trigonal ordered Sn₀.₂₅Ge₀.₂₅Si₀.₅O₂ (P3, trigonal) (external pressure of 2 GPa) was studied in r2SCAN, where its electron effective mass equals 0.57 m_0.

Within PBE, CdCu5O6 (P3m1) (at 8 GPa) is found to have a volume per atom of 11.7 Å^3/atom.